Computed values

We ran the RPA on a reaction (on r2SCAN's orbitals) on Mg4HgS5 [#87] (reaction: release_S) and found that its energy required to release solid sulfur (RPA) is -0.26 eV per S atom.